Computed values

monoclinic NiCuO2 [#12]
functional: r²SCAN+SOC
remark: doubtful
magnetization M: 0.25 Bohr magnetons per atom

monoclinic Fe2TlNaO4 [#5]
functional: HSE06
magnetization M: 0.00 Bohr magnetons per atom

Y2TiInN [P4/mmm]
functional: rev-vdW-DF2
magnetization M: 0.22 Bohr magnetons per atom

cubic Co4MnSc [#216], at the lattice parameters of YMnCo4
functional: LDA+U+SOC
magnetization M: 1.50 Bohr magnetons per atom